First-principles data

Q: What does AM05 give for hexagonal CrN (space group P63/mmc, hexagonal) (using the WN cell parameters)?
A: The density of states within about 0.2 eV of the Fermi level is 1.001 states/eV per atom, the mean Fermi velocity is 2.857 10⁵ m/s, the spin polarisation near the Fermi level is 12.96 % and the largest spin moment on one atom is 0.369 μB.
When unstrained CrN (orthorhombic, Pnma) is measured, the ordered moment is 2.4 μB (for Cr).

Task: estimate the PBE result for trigonal ordered Sn0.625Si0.375 (space group P3m1, trigonal).
Answer: density of states within about 0.2 eV of the Fermi level 0.142 states/eV per atom

Task: estimate the PBE result for monoclinic ordered CdS0.5Te0.5 (space group Cm, monoclinic).
Answer: density of states within about 0.2 eV of the Fermi level 0.177 states/eV per atom and mean Fermi velocity 5.003 10⁵ m/s

Task: estimate the SCAN result for tetragonal FeMnCdPb (space group P4mm, tetragonal) (under an applied pressure of 6 GPa).
Answer: density of states within about 0.2 eV of the Fermi level 0.562 states/eV per atom, mean Fermi velocity 3.698 10⁵ m/s, spin polarisation near the Fermi level -51.95 % and largest spin moment on one atom 3.823 μB